Computed values

| Crystal | Space group | Case | Theory | Remark | Result |
|---|---|---|---|---|---|
| Ba-doped rock-salt CaO (2 Ba replacing Ca in 16 formula units) | - | one quasi-random cell, stress-free, space group Fmmm | r²SCAN+rVV10 | not checked against measurements | computed Eg 3.61 eV |
| H-terminated Ge(100)-(2×1) (one H per dimer atom) | - | band of the Ge-N stretch of N bonded to two C and Ge (mixed with the motion of the slab's own bonds; the lower in wavenumber of 2 such; one mode per cell) at the reacting site after the step Ge-H* + Hf(NEtMe)4 → Ge-NEtMe* + HfH(NEtMe)3, 1.3 nm² supercell | r²SCAN+rVV10 | the product may have lower forms | harm. freq. 343 cm⁻¹; harmonic frequency with H replaced by D 308 cm⁻¹ |
| TiN(100) (clean surface) | - | C atom (in C4H10O3P; bonded to 3 H and C) of reacted BuPO3H2 (split into C4H10O3P (on Ti) and H (on Ti)), at a coverage of 0.56/nm² | r²SCAN on r²SCAN+rVV10 geometries | other products may be lower | C Bader charge (ground state) 0.04 e |
| ferroelectric o-phase (Pca21) Hf₀.₅Zr₀.₅O₂ (001) layer between two grounded O-terminated IrO₂ (100) contacts | - | 8 cation planes thick, ordered alloy, rutile IrO2 strained to fit the film, abrupt single-domain model, polarization counted from cubic fluorite, with 1/2 O removed for each outermost cation at its top interface, polarized toward the top interface | LDA on r²SCAN+rVV10 geometries | not checked against measurements; an electrode reconstructed; the film became distorted at an interface | internal electric field along the film normal (positive along the polarization) -9.7 MV/cm |
| gaseous Si(O)H(OH) | - | name: hydrido(hydroxo)oxosilicon | G0W0@ωB97X-D3(BJ)//ωB97X-D3(BJ) | not checked against measurements | binding energy of occupied level 7, counted from the highest, with levels of like energy grouped 20.2 eV; binding energy of occupied level 8, counted from the highest, with levels of like energy grouped 28.7 eV; binding energy of occupied level 9, counted from the highest, with levels of like energy grouped 33.0 eV |
| α-cristobalite SiO2(101) with 4.9 single silanols per nm² | - | band of the torsion of OH bonded to Si (one mode per cell) at the reacting site before the step O-MoCl4* + N2H4 → O-MoCl3(NHNH2)* + HCl (earlier: MoCl5 binds at O-H and loses Cl as HCl), 1.6 nm² cell | rev-vdW-DF2 | not checked against measurements | absolute IR intensity A per cell (E-field perpendicular to the surface) 5.8 km/mol |
| bare (111)-oriented platinum surface | - | ordered monolayer of the alcohol C8H18O (R-OH → RO* + ½ H2, R = octyl), 4.28 molecules/nm², 2 per cell | r²SCAN+rVV10 on rev-vdW-DF2 geometries | this kind of calculation missed its lab check; such changes were mostly too negative | coating-induced work function change -1.33 eV |
| cubic boron nitride | - | N-on-B antisite (NB), spin state with total moment 1 μB for defect charge +1 and 0 μB for defect charge 0 | DFT-r2SCAN | such values missed their lab check | emission FWHM at 0 K for electron capture in charge state +1 0.68 eV; luminescence band width at 0 K for capture of a hole by the defect with charge 0 0.69 eV |
| H₂O₂-mediated cleavage of the Ti–N bond in aqueous solution (O–O bond preserved, oxidised titanium nitride surface modelled as a TiF₃-NH₂ cluster) | - | 3 additional explicit waters, etchant concentration 1 mol/L, via initial coordination of the entering group to the metal | r²SCAN-D4/SMD//B3LYP-D4 | this method missed its lab check; no saddle was found, so a constrained structure stands in for it; includes the metal's uptake of water; the metal may hold too few waters | Gibbs free energy of the first transition state (Ti-O bond formation) relative to the separated reactants at 25 °C -79.3 kJ/mol |
| hexagonal lanthanum(III) oxide | P3̄m1 | defect pair of Ge replacing La and Y replacing La (GeLa–YLa), charge 0, spin 1/2, about Cs symmetry, nucleus: La with 7 O at 2.34 to 2.70 Å, 3.45 Å from the atom with the most spin, mean of 2 alike | DFT-HSE06 | this charge is never the stable one | Voronoi atomic spin population ρ 0.005 electrons; d-orbital spin population in the atom's PAW sphere 0.002 electrons; f-projected spin magnetization within the atom's PAW sphere 0.001 electrons |
| wurtzite GaN alloyed with Ca and Ge at 4.17% and 4.17% of the cation sites, respectively | - | 0 GPa, Ga₄₄Ca₂Ge₂N₄₈ quasirandom supercell, single configuration | DFT-r2SCAN | the same calculation in r2SCAN+rVV10 missed its lab check | high-frequency dielectric constant perpendicular to the c axis 5.43; ε∞,∥ 5.58 |
| Si(100) slab with HCl uptake of 5.1 molecules per square nanometre, built from the bare p(2×2) surface with buckled dimers | - | removal of one surface atom as SiCl4(g), surface unit cell of 1.18 nm² | HSE06//r²SCAN+rVV10 | not checked against measurements; a rebuilt layer, which a real surface needn't reach; an upper bound | energy cost of removal at the easiest site found, with any ligands abstracted from the surface 2.45 eV |
| o-hafnium dioxide | Pca2₁ | defect pair of Ti replacing Hf and Zr replacing Hf (TiHf–ZrHf), charge +1, spin 1/2, about C1 symmetry, nucleus: Zr with 7 O at 2.01 to 2.51 Å, part of the defect, 4.68 Å from the atom with the most spin | PBEsol on HSE06 geometries | not checked against measurements; a lower, rearranged state exists; the electron may be partly the host's own | e²qQ/h (⁹¹Zr) -40.6 MHz |
| amorphous gallium-zinc oxide (1:2 Ga:Zn) | - | O atom (neighbours Ga at 1.81 Å (which has 4 O), Zn at 1.91 Å (4 O), Zn at 1.93 Å (4 O); 3.76 Å from the defect) at an O vacancy (charge 0; the missing O was bonded to 2 Ga and 1 Zn; nearest metals Ga at 1.6 Å, Ga at 1.6 Å, Zn at 2.9 Å, Zn at 3.4 Å and Zn at 3.4 Å), 1 eV line broadening, absolute energy scale set by the measured peak of ZnO | r²SCAN with half a core hole | such values missed their lab check; a learned potential made the glass; includes a lasting rearrangement of the glass | O K-edge onset energy (σ = 0.25 Mb) 532.40 eV; intensity-weighted mean energy of the O K-edge absorption (528–548 eV) 539.04 eV; O K-edge XANES peak energy (peak 1 of 2) 535.8 eV; O K-edge XAS peak position (peak 2 of 2) 547.1 eV |
| anatase (titania) | - | Cu replacing Ti (CuTi), spin state with total moment 4 μB for defect charge +1 and 3 μB for defect charge 0 | r²SCAN + one-dimensional multiphonon theory with HSE06 coupling | the same atoms are lower as another defect; the host also self-traps holes; from an extrapolated curve; such values missed their lab check badly, and real capture can be far faster | direct NMP hole capture cross section, 300 K, charge state 0 9.6e-17 cm² |
| α-In₂Se₃-type monolayer of AlInS₂Se with S-Al-Se-In-S stacking from the bottom | - | polarization-flipped form, relaxed in-plane lattice, relative to polar (tetrahedral site at bottom) | r²SCAN+rVV10 | not checked against measurements | energy measured from that of the polar configuration 126.49 meV per 5-atom cell |